- amorphous oxide with a metal composition of In:Ga:Zn = 1:1:2, Zn atom (neighbours O at 1.91, 2.01 and 2.06 Å; H at 1.63 Å; nearest metal Zn at 2.78 Å; 1.63 Å from the defect) at an O vacancy holding one H (charge 0; as H on metal; the missing O was bonded to 1 In and 2 Zn; nearest metals Zn at 1.7 Å, Zn at 2.0 Å, In at 2.3 Å, Zn at 3.0 Å and Zn at 3.1 Å): r2SCAN (remark: not checked against measurements; a learned potential made the glass; the isotropic part lacks core polarization; this form is never the stable one in HSE06) ⁶⁷Zn isotropic hf coupling 15.9 MHz, ⁶⁷Zn hyperfine coupling Axx (smallest-magnitude principal value) 14.9 MHz, intermediate-magnitude principal component of the zinc-67 hyperfine interaction 15.0 MHz, principal value of A(⁶⁷Zn) with the largest magnitude 18.0 MHz